Computed values

Within HSE, the (010) facet of Co-Pt compound CoPt5 [Cmmm, #65] (d_slab = 11.6 Å) is found to have a D(E) averaged from about 0.2 eV below to about 0.2 eV above E_F of 0.612 states/eV per atom, a spin polarisation in the vicinity of the Fermi level of 1.85 % and a maximum atom-resolved spin moment of 2.561 μ_B.
the zirconium tantalum tungsten carbide Zr2Ta2WC5 [C2/m, #12] was studied in HSE, where its D(E) averaged from about 0.2 eV below to about 0.2 eV above E_F equals 0.268 states/eV per atom.
The (110) surface of NbNiAl2 [P4/mmm] (6.0 Å film) was studied in HSE, where its D(E) averaged from about 0.2 eV below to about 0.2 eV above E_F equals 0.528 states/eV per atom.
The (100) facet of Nb-Rh compound NbRh8 [I4/mmm, #139] (d_slab = 8.1 Å) was studied in r²SCAN, where its D(E) averaged from about 0.2 eV below to about 0.2 eV above E_F equals 1.223 states/eV per atom.
Within GGA-PBEsol, the (001) facet of Ti-Au-Zn compound TiAu2Zn2 [Cmcm, #63] (d_slab = 4.3 Å) is found to have a D(E) averaged from about 0.2 eV below to about 0.2 eV above E_F of 0.745 states/eV per atom.
Within GGA-PBEsol, the Ta-Au compound Ta3Au [P4/mmm, #123] is found to have a D(E) averaged from about 0.2 eV below to about 0.2 eV above E_F of 0.903 states/eV per atom and an average band velocity magnitude at E_F of 3.684 10⁵ m/s.
Within LDA, the (100) surface of Ir8Cu [I4/mmm] (16.2 Å film) is found to have a D(E) averaged from about 0.2 eV below to about 0.2 eV above E_F of 1.289 states/eV per atom.
Within HSE, the (101) surface of BaMgAu [P4/nmm] (15.9 Å film) is found to have a D(E) averaged from about 0.2 eV below to about 0.2 eV above E_F of 0.605 states/eV per atom.
Within TM, the Au-Zn compound Au4Zn [R-3m, #166] is found to have a D(E) averaged from about 0.2 eV below to about 0.2 eV above E_F of 0.295 states/eV per atom.
The (110) facet of scandium chromium telluride ScCr2Te4 [C2/m, #12] (d_slab = 11.3 Å) was studied in HSE12s, where its D(E) averaged from about 0.2 eV below to about 0.2 eV above E_F equals 0.149 states/eV per atom, its spin polarisation in the vicinity of the Fermi level equals 100 % and its maximum atom-resolved spin moment equals 3.825 μ_B.
Within GGA-PBEsol, the (10-10) facet of Sc-Ir-Co compound Sc3Ir2Co [P-3m1, #164] (d_slab = 11.6 Å) is found to have a D(E) averaged from about 0.2 eV below to about 0.2 eV above E_F of 0.591 states/eV per atom, a spin polarisation in the vicinity of the Fermi level of -1.57 % and a maximum atom-resolved spin moment of 0.721 μ_B.
Within rev-vdW-DF2, a sheet of NbNiTe5 [Cmcm] (1 layer) is found to have a D(E) averaged from about 0.2 eV below to about 0.2 eV above E_F of 0.325 states/eV per atom.
The (100) surface of Mo3CrC4 [Imm2] (4.3 Å film) was studied in BLYP, where its D(E) averaged from about 0.2 eV below to about 0.2 eV above E_F equals 0.719 states/eV per atom.
the titanium silicide TiSi [Cmcm, #63] was studied in HSE12s, where its D(E) averaged from about 0.2 eV below to about 0.2 eV above E_F equals 0.276 states/eV per atom and its average band velocity magnitude at E_F equals 3.956 10⁵ m/s.
Within rVV10, Ta2PtS4Se2 [C2/m, #12] is found to have a D(E) averaged from about 0.2 eV below to about 0.2 eV above E_F of 0.172 states/eV per atom.
Within HSE, a thin film exposing the (110) face of Hf-Nb-Ga compound Hf2NbGa (≈7 Å thick, Ga → Zn substitution at the outermost Ga sites) (remark: doubtful) is found to have a D(E) averaged from about 0.2 eV below to about 0.2 eV above E_F of 0.765 states/eV per atom.
The (10-10) facet of Mg-La-Ru compound MgLaRu [P-62m, #189] (d_slab = 6.3 Å) was studied in GGA-PBEsol, where its D(E) averaged from about 0.2 eV below to about 0.2 eV above E_F equals 0.634 states/eV per atom.
the calcium lanthanum sulfide CaLaS2 [P4/mmm, #123] was studied in GGA-PBEsol, where its D(E) averaged from about 0.2 eV below to about 0.2 eV above E_F equals 0.305 states/eV per atom, its average band velocity magnitude at E_F equals 7.436 10⁵ m/s, its G_VRH equals 44.17 GPa, its Young's modulus (Voigt–Reuss–Hill average) equals 111.1 GPa, its C11 equals 133.4 GPa and its C12 equals 75.05 GPa.
Within r²SCAN, the (10-10) facet of zirconium cobalt carbide ZrCoC [P-62m, #189] (d_slab = 20.6 Å) is found to have a D(E) averaged from about 0.2 eV below to about 0.2 eV above E_F of 0.259 states/eV per atom, a spin polarisation in the vicinity of the Fermi level of -17.32 % and a maximum atom-resolved spin moment of 1.589 μ_B.
Within r²SCAN, the (110) surface of CaYCu2Ga4 [Amm2] (5.3 Å film) (remark: doubtful) is found to have a D(E) averaged from about 0.2 eV below to about 0.2 eV above E_F of 0.554 states/eV per atom.
Within HSE, Au2Sn3 [R-3c] is found to have a D(E) averaged from about 0.2 eV below to about 0.2 eV above E_F of 0.358 states/eV per atom.
Within r²SCAN+SOC, the (100) facet of Ba-Zn-In-Sn compound BaZn2InSn [P4/nmm, #129] (d_slab = 7.0 Å) is found to have a D(E) averaged from about 0.2 eV below to about 0.2 eV above E_F of 0.459 states/eV per atom.
The (001) facet of Rh-Ag compound RhAg8 [I4/mmm, #139] (d_slab = 6.1 Å) was studied in GGA-PBEsol (remark: doubtful), where its D(E) averaged from about 0.2 eV below to about 0.2 eV above E_F equals 0.373 states/eV per atom.
Within r²SCAN, the (101) facet of Ca-Mg compound Ca3Mg4 [I4/mmm, #139] (d_slab = 7.4 Å) is found to have a D(E) averaged from about 0.2 eV below to about 0.2 eV above E_F of 0.896 states/eV per atom.